Formula  Symmetry  System  Theory  Result
monoclinic O4TiV(010) surface  #11  9.2 Å thick layer  DFT (r2SCAN)  net magnetization 0.17 μB/atom
trigonal La3SSe2  #164  neutral krypton at an interstitial site, 24-atom supercell  DFT (PBEsol)  average DOS within approximately ±0.4 eV of the Fermi level 0.533 states/eV per atom
trigonal C5Nb2Si2Zr  #156  boron-on-silicon substitution (site 2 of 2), 1 in every 8 substituted  hybrid DFT (HSE06)  average DOS within approximately ±0.4 eV of the Fermi level 0.149 states/eV per atom
orthorhombic Pd12Sr  #71  neutral palladium vacancy (site 1 of 3), Pd-rich environment, 26 atoms per supercell  DFT (PBEsol)  formation enthalpy 1.35 eV